RPBE predicts that the interstitial O atom diffusing along the (011) twin boundary of MnP-prototype NiSi (remark: not checked against measurements; some host atoms leave their sites in the lowest form) has a segregation energy from the same defect in bulk NiSi (negative if bound) of -0.43 eV.